Simulation summary

Compound & Space group & Functional & Photon energy at which the direct absorption coefficient reaches 1 μm⁻¹ [eV] & Theoretical energy difference ΔE (absorption onset minus band gap) [eV] & Photon energy at which the direct absorption coefficient reaches 10 μm⁻¹ [eV] & Direct absorption coefficient at 589 nm [per μm] & Ideal solar cell efficiency for a 0.5 μm thick absorber with direct absorption only [%] \\
\hline
Rb$_2$PoBr$_6$ & I4/m, tetragonal & r2SCAN+rVV10 shifted to the HSE06 gap & 3.55 & 0.29 & 3.62 & 0.00 & 1.0 \\